Simulation summary

trigonal Cd2B [No. 164] / HSE06 / density of states within about 0.2 eV of the Fermi level: 0.203 states/eV per atom
chalcopyrite In0.5Ga0.5P [No. 122] / LDA / formation energy: -0.30 eV/atom
rhombohedral ZnAl4Sb4S [No. 160], shear strain of +3.38% between the [0001] and [1-100] directions / r2SCAN / theoretical band gap: 0.71 eV
triclinic Hg4C4PN7 [No. 1] / r2SCAN+rVV10 / hole mass (harmonic mean over directions): 1.001 m_e / highest zone-centre vibration of the computed cell: 2150 cm⁻¹
NaBeAs [P4/nmm] / PBEsol / bulk modulus: 47 GPa
rhombohedral FrPbF3 [No. 161] / B3LYP+SOC / elastic constant C44: 5.88 GPa / Poisson's ratio (Hill average): 0.376 / longitudinal speed of sound in a polycrystal: 2.065 km/s / transverse speed of sound in a polycrystal: 0.921 km/s / elastic Debye temperature: 107.0 K
monoclinic LuScAl4S8 [No. 12], at the lattice parameters of LuScIn4S8 / PBEsol / mean distance to the nearest neighbour: 2.547 Å / mean distance from the Al site to its first shell of neighbours: 2.569 Å
tetragonal Rb2MnF4 [No. 139] / PBEsol / formation energy: -2.58 eV/atom
monoclinic In6N2AsPSb2 [No. 8] / MS1 / formation energy: 0.17 eV/atom
cubic Mn3Co [No. 221], at the lattice parameters of Mn3Ir / LAK / net magnetic moment: 3.47 μB/atom
cubic TiNiCoAl [No. 216], 8 GPa / HSE06 / lowest optical phonon at the zone centre (negative if imaginary): 161.1 cm⁻¹
tetragonal Ni5SnSb [No. 123] / HSE06 / density of states within about 0.2 eV of the Fermi level: 0.344 states/eV per atom
orthorhombic Sc4As3S [No. 65] / PET-MAD-S 1.6 (machine-learned potential) (remark: without LO-TO splitting) / highest zone-center phonon frequency: 262 cm-1
hexagonal YSc2Al6 [No. 191] / HSE06 / density of states within about 0.2 eV of the Fermi level: 0.325 states/eV per atom / shear modulus (Hill average): 68.50 GPa / Young's modulus (Hill average): 161.3 GPa / elastic constant C11: 192.2 GPa / elastic constant C12: 48.03 GPa / elastic constant C13: 44.61 GPa
Al6P5As [P3m1] / PBEsol / bulk modulus: 84 GPa
monoclinic YSc2In2N5 [No. 8] / r2SCAN / volume: 12.6 Å³/atom